Computed values

AuF₂ [Cmce] | BEEF-vdW (remark: doubtful: it relaxed to a cell whose proportions differ from the given one's by over 8%) | calculated band gap: 0.00 eV